Computed values

orthorhombic MgRuO4 [Pnc2, orthorhombic], -0.8% biaxial strain in the (001) plane / r2SCAN-L / average volume per atom 10.5 Å³/atom
Be2CuGaSe4 [I-42m] / PBEsol+D3(BJ) / average volume per atom 18.7 Å³/atom
RuCo2Al3 [P4/mmm] / PBEsol / average volume per atom 12.0 Å³/atom
cubic MgYAg2 [Fm-3m, cubic] / SCAN+rVV10 / average volume per atom 20.5 Å³/atom
tetragonal Y3Cd2Ag [P4/mmm, tetragonal] / r2SCAN+D3(BJ)+SOC / average volume per atom 24.8 Å³/atom
Sc3AlO [P63/mmc] / MACE-MPA-0 (machine-learned potential) / average volume per atom 17.3 Å³/atom
tetragonal SrNiRuGe2 [I-4m2, tetragonal], -1.5% biaxial strain in the (001) plane / r2SCAN+rVV10 / average volume per atom 18.1 Å³/atom
rhombohedral ordered Hg0.5Zn0.5Se [R3m, rhombohedral] / r2SCAN / average volume per atom 26.0 Å³/atom